First-principles data

## Cd3MgZn2O6 in P31m
DFT (LDA) results
remark: doubtful: it includes the strain energy of another functional's geometry
energy of formation: -1.62 eV/atom

## ScPb2NbO6 in Pmm2
revTPSS results
remark: doubtful: it includes the strain energy of another functional's geometry
energy of formation: -2.30 eV/atom

## In2Ga2N3Sb in P1
SCAN results
remark: doubtful: it includes the strain energy of another functional's geometry
energy of formation: 0.02 eV/atom

## HgZn2Sn3P6 in P-4m2
WC results
remark: doubtful: it includes the strain energy of another functional's geometry
energy of formation: -0.11 eV/atom

## Ta2NbC2Si in I4mm
DFT-r2SCAN results
remark: doubtful: it includes the strain energy of another functional's geometry
energy of formation: -0.39 eV/atom

## BiNbSe4 in P-6m2
PBE+D3(BJ) results
energy of formation: -0.35 eV/atom

## AgLiCl2 in R-3m
PET-MAD-S 1.6 (machine-learned potential) results
energy of formation: -1.36 eV/atom

## CeIr2Ga2 in I4/mmm
DFT-PBEsol results
energy of formation: -0.65 eV/atom

## ZrSi2O6 in C222
DFT-PBE results
energy of formation: -2.89 eV/atom

## AISe (AgInSe2) in I4/mcm
DFT-r2SCAN results
energy of formation: -0.34 eV/atom
experimental value: AgInSe2 (I-42d): formation enthalpy -241.8 kJ/mol

## Ba2BiNbO6 in P4/mmm
DFT-PBE results
remark: doubtful: it includes the strain energy of another functional's geometry
energy of formation: -2.31 eV/atom

## Al4P3As in Cm
MACE-MPA-0 (machine-learned potential) results
energy of formation: -0.60 eV/atom